Computed values

| formula | space group | case | method | remark | result |
|---|---|---|---|---|---|
| Ga4Al3P2As5 | Imm2 | - | PET-MAD-S 1.6 (machine-learned potential) | - | frequency of the lowest Γ-point optical mode (negative values denote imaginary frequencies) 51.36 cm⁻¹ |
| ordered PbSe0.5Te0.5 | Cm | - | HSE06+BSE | - | median photon energy hν for optical transitions 2.586 eV |
| V2Pd3 | I4/mmm | -3% uniaxial strain parallel to [110] | PET-MAD-S 1.6 (machine-learned potential) | - | V/N 14.0 Å^3/atom |
| Mn6Te5S | R3 | - | r2SCAN | - | largest atomic spin magnetic moment 4.391 Bohr magnetons |
| trigonal BaSi2 | P-3m1 | - | vdW-DF-C09 | - | DOS within ~0.2 eV of E_F 0.330 states/eV per atom; average Fermi velocity 5.851 10⁵ m/s |
| SrSiF | R-3m | - | LDA | without LO-TO splitting | highest phonon wavenumber at q = 0 (without LO–TO splitting) 422 cm⁻¹ |
| V2Ta3Si4 | P2_1/c | - | HSE06 | - | DOS within ~0.4 eV of E_F 0.474 states/eV per atom |
| NbCo2Cu3Al2 | P3m1 | lattice parameters set to NbIr2Cu3Al2 values | PBEsol | - | DOS within ~0.2 eV of E_F 0.817 states/eV per atom |